[PBEsol] tetragonal Ag1 Cu3 [P4/mmm], (110) surface plane, slab thickness = 7.6 Å: work function = 4.6 eV
[LDA] monoclinic As1 Sc3 Te1 [P21/m], (100) surface plane, slab thickness = 19.2 Å: work function = 2.4 eV
[r²SCAN+SOC] cubic Au1 Ga1 Zr1 [F-43m], (110) surface plane, slab thickness = 17.6 Å: work function = 4.0 eV
[r2SCAN] cubic Au1 Pd2 Zn1 [Fm-3m], (110) surface plane, slab thickness = 8.8 Å: work function = 5.0 eV
[HSE06] TiAlN [I-4m2], (100) surface, 6.2 Å film: work function = 3.5 eV
[HSE06] orthorhombic Al2 Ge2 Sr3 [Immm], (010) surface plane, slab thickness = 9.6 Å: work function = 3.2 eV
[r2SCAN] GeO, As substituting for O in a sheet, 25% As (remark: doubtful): work function = 4.0 eV
[HSE06] monoclinic Cu1 Ge2 Hf2 [C2/m], (010) surface plane, slab thickness = 5.7 Å: work function = 4.2 eV
[optB86b-vdW] Ag1 In1 La1 Sr1, (110) slab, slab thickness of about 8 Å: work function = 3.3 eV
[r2SCAN] orthorhombic Rh2 Ta1 [Cmcm], (001) surface plane, slab thickness = 5.8 Å: work function = 4.7 eV
[HSE06] tetragonal In2 Ir1 [I4/mcm], (101) surface plane, slab thickness = 10.7 Å: work function = 4.3 eV
[MS-PBEl] cubic Al1 Co1 Hf1 Ru1 [F-43m], (110) surface plane, slab thickness = 8.6 Å: work function = 4.2 eV
[LAK] B3N2As [I-4m2], (100) surface, 8.5 Å film (remark: doubtful): work function = 3.8 eV
[PBEsol] LiLaAg2P2 [P-3m1], (10-10) surface, 11.1 Å film: work function = 4.6 eV
[HSE06] Sn2HgS3 [I4/mmm], (100) surface, 5.9 Å film: work function = 4.6 eV
[SOGGA] hexagonal C2 Ta1 W1 [P-6m2], (11-20) surface plane, slab thickness = 5.9 Å: work function = 4.3 eV
[PBEsol] Ca2YAu2AgIn3 [Amm2], (010) surface, 20.3 Å film: work function = 3.2 eV
[PBEsol] monoclinic Ag5 Cu3 [C2/m], (100) surface plane, slab thickness = 4.5 Å (remark: doubtful): work function = 4.4 eV
[r²SCAN+D3(BJ)] orthorhombic Mo1 Nb1 Se3 Te1 [Pmn21], two-dimensional (2D) nanosheet, thickness 1 layer (remark: doubtful): work function = 5.6 eV
[r2SCAN] monoclinic Au2 Cu2 Pd1 Zn2 [C2/m], (001) surface plane, slab thickness = 18.8 Å: work function = 4.6 eV
[PBEsol] monoclinic O4 Ta1 Zr1 [P21/c], (001) surface plane, slab thickness = 7.9 Å: work function = 3.4 eV
[HSE06] tetragonal B1 Mo4 Si1 [P4/mcc], (101) surface plane, slab thickness = 3.7 Å: work function = 4.0 eV
[r²SCAN+SOC] RuRh2Pt6 [C2/m], (001) surface, 7.8 Å film: work function = 4.7 eV
[r²SCAN+rVV10] orthorhombic Sn7 Y3 [Cmmm], (100) surface plane, slab thickness = 6.5 Å: work function = 4.0 eV